DD-PBE0 on HSE06 geometries gives a Li–Li defect pair (Li_Mg–Li_Mg) in rock-salt MgO (charge -1, spin 1/2, about C2v symmetry, nucleus: Mg with 6 O at 2.07 to 2.13 Å, 2.13 Å from the atom with the most spin, mean of 2 alike) (remark: HSE06, which gave the structure, may spread the hole too far) a CQ(²⁵Mg) of 3.82 MHz and a net unpaired spin inside the atomic Voronoi polyhedron of -0.005 electrons.